Computed values

crystal; symmetry; system; functional; remark; result
(-111)-oriented monoclinic ZrO2 after surface hydroxylation (4.5 × 10¹⁴ OH/cm² in bridging sites); -; "surface Zr atom (bonded to 6 O, and to N of the adsorbate; 1.5 Å below the adsorbate-free surface's top heavy atom) beside the adsorbed product of the step O-Zr(C5H5)(NMe2)2* → O-ZrH(C5H5)(NMe2)* + MeN=CH2 (earlier: ZrCp(NMe2)3 binds at O-H and loses NMe2 as HNMe2), coverage 0.75 per nm²"; HSE06 ΔSCF on r²SCAN+rVV10 geometries; "its lab check passed, but had no case like this; the product may have lower forms; less sure for a transition metal in a compound"; Zr 3d5/2 CLS relative to the substrate component -0.07 eV
the product complex of the gas-phase ligand exchange WH2Br3 + AlH3 → WH3Br2 + AlH2Br; -; doublet; ωB97X-D3(BJ); -; "molar entropy at 298 K and 1 bar referenced to the isolated reactants -169.6 J/(mol K); W–Al bond length (additional bond between the reactants) 2.71 Å; W-Al MBO (additional reactant–reactant bond) 0.31; W–H bond length (additional bond between the reactants) 1.84 Å; W-H MBO (additional reactant–reactant bond) 0.47; Br–Al bond length (additional bond between the reactants) 2.32 Å"
Ru; P63/mmc, hexagonal; Mo on one Ru site paired with F displaced from the center of a second, vacant Ru site, 96-site supercell; RPBE on rescaled r²SCAN geometries; "the same calculation in r2SCAN missed its lab check on indium's pairs in Cu and Ag; may include binding to the vacancy beside F; the interaction reaches far, so further shells and periodic images may matter"; E_bind for the most energetically favourable geometry found (positive if bound) 0.410 eV
α-cristobalite SiO2(101) slab with single (Q3) silanols at a coverage of 4.9 nm⁻²; -; "C atom (bonded to H, 2 C and Sc; C-C 1.42 Å, C-Sc 2.46 Å; one of 8 alike) of intact adsorbed Sc(MeCp)3, coverage 0.61 per nm²"; r²SCAN ΔSCF on r²SCAN+rVV10 geometries; "not checked against measurements; partly dissociated, with a bond stretched by over 18%"; "core-level C 1s binding-energy shift (relative to C bonded to H, 2 C and Sc in gaseous Sc(MeCp)3, a mean over 8 such atoms) -0.16 eV; initial-state part of the C 1s shift (relative to C bonded to H, 2 C and Sc in gaseous Sc(MeCp)3, a mean over 8 such atoms) 0.28 eV; final-state (screening) part of the C 1s shift (relative to C bonded to H, 2 C and Sc in gaseous Sc(MeCp)3, a mean over 8 such atoms) -0.44 eV"
Ga vacancy near the HfO2/GaAs(110) interface; -; 7.1 Å into the GaAs from interface 2, the lower (110) face of GaAs against HfO2, at a site bonded to 4 As; HISS; "one site in one model; the same calculation in HSE06 missed its lab check"; ε(-2/-3) − E_VBM, GaAs 0.89 eV
adsorbate-free β-Ga2O3(010); -; reaction Ga(acac)* + Hacac(g) → Ga(acac)2* + H* (on O) at a top Ga atom (originally bonded to 3 O), 1.37 nm² cell; RPBE//r²SCAN+rVV10; "not checked against measurements; a state may be metastable; crowded by its periodic images; the surface is metastable, as it has a lower form"; reaction energy of ligand uptake -1.06 eV
bare GaAs(110); -; "etch step *GaCl2 + Cl2(g) → *GaCl2-Cl + Cl (on 1 As), where Cl is shared with Ga (Cl2 splitting its Cl-Cl bond; once the site has reacted with 2 Cl2), 1.35 nm² cell"; transition-state theory on r²SCAN+rVV10; "not checked against measurements; a barrierless path may exist; a higher saddle may lie on the way; a lower path may exist; the molecule first splits at other atoms; the saddle covers only a later part of the step"; "lg(k/s⁻¹) for surmounting the energy barrier from the path's initial geometry at 25 °C 7.8; lg(k/s⁻¹) for surmounting the energy barrier from the path's initial geometry at 250 °C 9.9; lg(k/s⁻¹) for surmounting the energy barrier from the path's initial geometry at 600 °C 11.0"
otherwise clean (2×4)-reconstructed (001) surface of GaP with mixed dimers; -; "reaction AsH3(g) + CH3* → AsH2* + CH4(g) (exchange with a surface group; the molecule's H atom bonds to the surface group's C atom, and the rest of the molecule stays on the surface) at a surface Ga atom, a neighbouring P bears H, 2.36 nm² cell"; RPBE//r²SCAN+rVV10; not checked against measurements; "E_ads before reaction (negative = bound) -0.04 eV; reaction energy with both reactants and products at infinite separation -0.21 eV; ΔE_rxn from the separated reactants to the adsorbed products, prior to desorption -0.15 eV; energy required to desorb the gaseous product -0.06 eV"
hydroxylated wurtzite ZnO(0001), with 5.6 bridging OH per nm²; -; "surface Zn atom (bonded to 3 O, and to N of the adsorbate; 1.2 Å below the adsorbate-free surface's top heavy atom) beside the adsorbed product of the step O-SnMe(NMe2)2* + H2O → O-SnMe(NMe2)(OH)* + HNMe2 (earlier: SnMe(NMe2)3 binds at O-H and loses NMe2 as HNMe2), coverage 0.92 per nm²"; r²SCAN on r²SCAN+rVV10 geometries; "the slab has an unscreened polarization field; the product may have lower forms"; "initial-state Bader charge of Zn (no core hole) 1.24 e; final-state Bader charge of Zn, including the core-hole charge 1.82 e"
α-Al2O3 (surface orientation (1-102), no adsorbates); -; ordered monolayer of the amine C6H7N (R-NH2 → RNH2*, R = phenyl); optB88-vdW on rev-vdW-DF2 geometries; "not checked against measurements; a small difference, which magnifies errors"; ΔE per added molecule (2.74 → 4.11 molecules/nm², ΔE < 0 favorable) -2.0 eV
α-GaN; -; H-As pair (H(i)–As(N)), charge 0, spin 1/2, about Cs symmetry, nucleus: N with 4 Ga at 1.93 to 1.97 Å, 1.97 Å from the atom with the most spin; HSE06; this charge is never the stable one; "¹⁴N isotropic hyperfine coupling constant 32.0 MHz; ¹⁴N dipolar HFCC A_dip (A∥ = A_iso + 2A_dip) 2.83 MHz; ¹⁴N NQCC 0.37 MHz; nuclear quadrupole coupling asymmetry η 0.73; net unpaired spin inside the atomic Voronoi polyhedron 0.065 electrons; site-projected net spin of s character (PAW sphere) 0.011 electrons"
a single Al adatom on bare monoclinic HfO2(-111); -; -; r²SCAN+rVV10; this method missed its lab check on metal adatoms; E_ad, free-atom reference (negative for exothermic adsorption) -2.528 eV
TiN; Fm-3m; (221) surface, unreconstructed, vicinal to Ti-ended (111), second lowest-energy edge termination in PBEsol at midway chemical potentials, whose least coordinated atom is Ti with 2 neighbours, with 0.33 fewer N atoms per period than the crystal and its terraces would have; RPBE on rescaled PBEsol geometries; not checked against measurements; surface formation energy (chemical potentials midway between the pure elements' limits) 3.40 J/m²
dissociation of adsorbed Ir(cyclo[CH2CH2CHCHCH2CHCHCH]) into Ir* and cyclo[CH2CH2CHCHCH2CHCHCH]* on Ir(100); -; -; harmonic transition-state theory on optB88-vdW//rev-vdW-DF2; "the same calculation in rev-vdW-DF2 missed its lab check on barriers; DFT didn't follow the whole path"; "log10 k_fwd (s⁻¹) at 200 °C 1.9; log10 k_fwd (s⁻¹) at 300 °C 3.7; log10 k_fwd (s⁻¹) at 400 °C 5.0; log10 of the site-normalized backward rate constant in s⁻¹ at unit coverages, 300 °C 3.1"
bare RuAl(110); -; ordered monolayer of the phosphonic acid C6H2F5O3P (R-PO(OH)2 → RPO3H* + ½ H2, R = pentafluorophenyl); rev-vdW-DF2; "not checked against measurements; r2SCAN+rVV10's magnetism here may be an artefact; a small difference, which magnifies errors"; "ΔE per added molecule (2.66 → 3.19 molecules/nm², ΔE < 0 favorable) -3.2 eV; ΔE per added molecule (3.19 → 3.99 molecules/nm², ΔE < 0 favorable) -2.5 eV"
Si dangling bond with three Si back-bonds near the SiO2/Si0.75Ge0.25(001) interface, the Si0.75Ge0.25 strained to Si; -; 0.8 Å into the Si0.75Ge0.25 from interface 2, total charge 0, reaction: Si• + H2 → Si-H + H; r2SCAN; "one path at one site in one model; an end point may not be fully relaxed; the same calculation in HSE06 missed its lab check"; energy of the separated products relative to the separated reactants 1.29 eV